Computed values

Within DFT (LDA), Hf1 N2 Nb1 (P-3m1, no. 164) is found to have a density of states within about 0.4 eV of the Fermi level of 0.271 states/eV per atom.

Within DFT-PBE, sodium substituting for zirconium in C15 ZrNi2 (1 of 8 replaced) is found to have a density of states within about 0.4 eV of the Fermi level of 0.960 states/eV per atom.